formula	case	method	d(Si–H) at the TS (bond formed) [Å]	d(Si–Ge) at the TS (bond formed) [Å]	TS bond length of the Si–Si bond that is cleaved [Å]	R(Ge-H) in the transition-state geometry, bond broken [Å]	minimum possible magnitude of the imaginary frequency at the saddle point [cm-1]
2×1-reconstructed Ge(001), otherwise H-terminated	reaction Si2H5* + H* → SiH2* + SiH4(g) (elimination from an adsorbed fragment; the group's SiH3 leaves with the other site's H, and its Si atom bonds to that site) at neighbouring atoms of two dimers in one row (Ge-Si2H5 and Ge-H), 2.56 nm² surface cell	r2SCAN+rVV10	1.54	3.91	3.42	1.88	132